r²SCAN predicts that oxygen vacancy near the a-Al2O3/a-InGaZn4O7 interface (0.2 Å deep in the a-InGaZn4O7 layer measured from interface 2, bonded to 1 Al, 1 In and 1 Zn) (remark: one site in one model; shallow levels aren't counted; a lower structure may be missing) has a stable charge across the gap of amorphous InGaZn4O7 of 2 e.